HSE06 ΔSCF on r2SCAN+rVV10 geometries predicts that a Si atom (in C8H11O2Si; bonded to 2 O and C, and to O of the surface) of the adsorbed product of the step O-H* + SiPh(OMe)3 → O-SiPh(OMe)2* + MeOH on amorphous SiO₂ with 4.1 OH groups/nm² (at a coverage of 0.69/nm²) (remark: its lab check passed, but had no case like this; one small patch, and a learned potential made the glass; the surface is metastable, as it has a lower form; the product may have lower forms) has a Si 2p3/2 binding energy (referenced to the vacuum level of the adsorbate-free surface, calibrated to one measured line) of 107.85 eV and a silicon 2p3/2 core-electron binding energy shift (ΔCEBE) from the same level in the substrate of -1.06 eV.

r2SCAN ΔSCF on r2SCAN+rVV10 geometries predicts that a surface Si atom (bonded to 4 Ni and Si, and to Cl of the adsorbate; 0.1 Å above the adsorbate-free surface's top heavy atom) beside reacted MoOCl4 (split into Cl3MoO (on Ni and Si) and Cl (on Si)) on bare NiSi(010), in the setting Pnma, whose b is the shortest axis (coverage 0.89 per nm²) (remark: its lab check passed, but had no case like this; the thin slab distorts; the surface is metastable, as it has a lower form; other products may be lower) has a binding energy of the Si 2p3/2 photoemission line (zero at the Fermi level, calibrated using one measured line) of 99.77 eV, a silicon 2p3/2 core-electron binding energy shift (ΔCEBE) from the same level in the substrate of 0.20 eV, a Si 2p3/2 XPS shift due to initial-state effects, measured from the substrate's own peak of 0.14 eV and a final-state term of ΔEB(Si 2p3/2) relative to the substrate peak of 0.06 eV.

PBEsol ΔSCF on r2SCAN+rVV10 geometries predicts that a surface Si atom (bonded to 4 Si, and to Hf of the adsorbate; 1.5 Å below the adsorbate-free surface's top heavy atom) beside the adsorbed product of the step HfCp(NMe2)3 → Hf(C5H5)(NMe2)2* + NMe2* on bare Si(100), with buckled dimers (p(2×2)) (coverage 0.85 per nm²) (remark: its lab check passed, but had no case like this; the product may have lower forms) has a Si 2p3/2 binding energy (referenced to the vacuum level of the adsorbate-free surface, calibrated to one measured line) of 104.51 eV and a silicon 2p3/2 core-electron binding energy shift (ΔCEBE) from the same level in the substrate of 0.17 eV.

RPBE ΔSCF on r2SCAN+rVV10 geometries gives a surface Si atom (bonded to 3 Co and 3 Si, and to F of the adsorbate; 0.1 Å below the adsorbate-free surface's top heavy atom) beside reacted CF3 (split into CF2 (on Co and Si) and F (on Si)) on bare CoSi₂(111) slab whose topmost trilayer is Si–Co–Si (at a coverage of 0.91/nm²) (remark: its lab check passed, but had no case like this; other products may be lower) a binding energy of the Si 2p3/2 photoemission line (zero at the Fermi level, calibrated using one measured line) of 99.82 eV and a silicon 2p3/2 core-electron binding energy shift (ΔCEBE) from the same level in the substrate of 0.32 eV.